Computed values

Pb8STe7 (space group P-1, #2), neutral vacant Te site (Va_Te) (site 4 of 4), 32-atom cell, from the pure elements / PET-OMat-S (machine-learned potential) / defect formation energy: 1.82 eV
Al3GaN4 (space group P3m1, #156), neutral vacant N site (Va_N) (site 4 of 4), 32-atom cell, from the pure elements / SCAN (remark: doubtful: it includes the strain energy of another functional's geometry) / defect formation energy: 6.53 eV
Na2AuSn3 (space group P63/mmc, #194), neutral vacant Na site (Va_Na) (16-fold site), 24-atom cell, from the pure elements / PET-OMAD-S (machine-learned potential) / defect formation energy: 1.13 eV
BaEuFe2O5 (space group P4/mmm, #123), neutral vacant O site (Va_O) (site 2 of 2), 36-atom cell, from the pure elements / DFT (r2SCAN) (remark: not the ground state) / defect formation energy: 4.02 eV
TiNiAl2 (space group P4/mmm, #123), neutral Ti antisite on the Ni site (Ti_Ni), 32-atom cell, from the pure elements / vdW-DF2 (remark: doubtful: it includes the strain energy of another functional's geometry) / defect formation energy: 2.40 eV
Ca3Ag2Al9 (space group C2/m, #12), neutral interstitial N atom (N_i), 28-atom cell, from the pure elements / hybrid DFT (HSE06) (remark: doubtful: it includes the strain energy of another functional's geometry) / defect formation energy: -0.66 eV
YAuBi2 (space group C2/m, #12), neutral vacant Bi site (Va_Bi) (12-fold site), 32-atom cell, from the pure elements / DFT (PBEsol) / defect formation energy: 0.69 eV
Pd2Au3In (space group Fddd, #70), neutral vacant In site (Va_In), 36-atom cell, from the pure elements / SevenNet-0 (machine-learned potential) / defect formation energy: 1.83 eV
Ta3Mo3C4 (space group P4mm, #99), neutral vacant Ta site (Va_Ta) (site 2 of 3), 40-atom cell, from the pure elements / DFT (PBEsol) / defect formation energy: 4.47 eV
BaCa3Pd (space group Pm-3m, #221), neutral vacant Ca site (Va_Ca), 35-atom cell, from the pure elements / DFT (PBEsol) / defect formation energy: 1.19 eV
RbKMnF6 (space group F-43m, #216), neutral vacant K site (Va_K), 36-atom cell, from the pure elements / DFT (r2SCAN) / defect formation energy: 7.11 eV
Ti3Ta2Nb2Ru7 (space group Pm, #6), neutral vacant Ti site (Va_Ti) (site 3 of 3), 28-atom cell, from the pure elements / hybrid DFT (HSE06) (remark: doubtful: it includes the strain energy of another functional's geometry) / defect formation energy: 3.88 eV
InGaAlSb3 (space group Pm, #6), neutral vacant In site (Va_In) (site 1 of 2), 48-atom cell, from the pure elements / SevenNet-l3i5+D3(BJ) (machine-learned potential) / defect formation energy: 0.60 eV
In3Al3P5As (space group Pmm2), neutral P vacancy (site 3 of 5), 24-atom cell, from the pure elements / rSCAN (remark: doubtful: it includes the strain energy of another functional's geometry) / defect formation energy: 4.45 eV
MoNi3 (space group Pm-3n, #223), neutral vacant Ni site (Va_Ni), 32-atom cell, Ni-rich / hybrid DFT (HSE06) (remark: doubtful: it includes the strain energy of another functional's geometry) / defect formation energy: 1.54 eV
YSc3Zn8 (space group P3m1, #156), neutral vacant Zn site (Va_Zn) (site 2 of 4), 36-atom cell, from the pure elements / DFT (PBEsol) / defect formation energy: 1.84 eV